Formula & Symmetry & Method & Magnetic moment [μB per atom] \\
\hline
sodium cobalt sulfide NaCoS2 & P-1, No. 2 & r2SCAN & 0.00 \\